First-principles data

r2SCAN + a Boltzmann size-effect model gives Cu1 Pt7 (space group #225) (single-crystalline, (111) top surface, in-plane current with I ⟂ [10-1], specularity parameter p = 0 at all surfaces) (remark: not checked against measurements; its bulk resistivity comes from a calculation that missed its lab check) a square-wire resistivity at 295 K and 5 nm linewidth of 20.7 μΩ-cm, a square-wire resistivity at 295 K and 10 nm linewidth of 15.1 μΩ-cm and a square-wire resistivity at 295 K and 20 nm linewidth of 12.3 μΩ-cm. r2SCAN + a Boltzmann size-effect model gives In1 Ni2 Sc1 (space group #225) (single-crystalline, (111) top surface, in-plane current with I ⟂ [10-1], specularity parameter p = 0 at all surfaces) (remark: not checked against measurements; its bulk resistivity comes from a calculation that missed its lab check) a square-wire resistivity at 295 K and 5 nm linewidth of 34.6 μΩ-cm, a square-wire resistivity at 295 K and 10 nm linewidth of 24.2 μΩ-cm and a square-wire resistivity at 295 K and 20 nm linewidth of 19.2 μΩ-cm. r2SCAN + a Boltzmann size-effect model predicts that CsCl-type ruthenium monosilicide (single-crystalline, (110) top surface, in-plane current with I ⟂ [001], specularity parameter p = 0 at all surfaces) (remark: not checked against measurements; its bulk resistivity comes from a calculation that missed its lab check) has a square-wire resistivity at 295 K and 5 nm linewidth of 41.1 μΩ-cm, a square-wire resistivity at 295 K and 10 nm linewidth of 22.9 μΩ-cm and a square-wire resistivity at 295 K and 20 nm linewidth of 13.6 μΩ-cm. r2SCAN + a Boltzmann size-effect model predicts that rocksalt yttrium monosulfide (single-crystalline, (110) top surface, in-plane current with I ⟂ [1-10], specularity parameter p = 0 at all surfaces) (remark: not checked against measurements; its bulk resistivity comes from a calculation that missed its lab check) has a square-wire resistivity at 295 K and 5 nm linewidth of 38.1 μΩ-cm, a square-wire resistivity at 295 K and 10 nm linewidth of 30.7 μΩ-cm and a square-wire resistivity at 295 K and 20 nm linewidth of 27.0 μΩ-cm. RPBE + a Boltzmann size-effect model gives CrB-type yttrium monosilicide (monocrystalline, zero surface specularity, mean over crystallographic orientations) (remark: not checked against measurements; its bulk resistivity comes from a calculation that missed its lab check) a square-wire resistivity at 295 K and 5 nm linewidth of 117 μΩ-cm, a square-wire resistivity at 295 K and 10 nm linewidth of 78.7 μΩ-cm, a square-wire resistivity at 295 K and 20 nm linewidth of 59.7 μΩ-cm and a square-wire resistivity at 295 K and 50 nm linewidth of 48.9 μΩ-cm. r2SCAN + a Boltzmann size-effect model gives hcp ruthenium (space group #194) (single-crystalline, (10-10) top surface, in-plane current with I ⟂ [-12-10], specularity parameter p = 0 at all surfaces) (remark: not checked against measurements) a square-wire resistivity at 295 K and 5 nm linewidth of 10.2 μΩ-cm, a square-wire resistivity at 295 K and 10 nm linewidth of 8.06 μΩ-cm and a square-wire resistivity at 295 K and 20 nm linewidth of 6.84 μΩ-cm. PBEsol + a Boltzmann size-effect model predicts that δ-Pd2Al3 (space group P-3m1) (averaged over orientations, single crystal with fully diffuse surfaces) (remark: not checked against measurements; its bulk resistivity comes from a calculation that missed its lab check) has a square-wire resistivity at 295 K and 5 nm linewidth of 35.6 μΩ-cm, a square-wire resistivity at 295 K and 10 nm linewidth of 21.1 μΩ-cm, a square-wire resistivity at 295 K and 20 nm linewidth of 13.7 μΩ-cm and a square-wire resistivity at 295 K and 50 nm linewidth of 9.13 μΩ-cm. RPBE + a Boltzmann size-effect model predicts that Heusler LiAg2In (monocrystalline, zero surface specularity, mean over crystallographic orientations) (remark: not checked against measurements; its bulk resistivity comes from a calculation that missed its lab check) has a square-wire resistivity at 295 K and 5 nm linewidth of 28.4 μΩ-cm, a square-wire resistivity at 295 K and 10 nm linewidth of 18.6 μΩ-cm, a square-wire resistivity at 295 K and 20 nm linewidth of 13.6 μΩ-cm and a square-wire resistivity at 295 K and 50 nm linewidth of 10.7 μΩ-cm.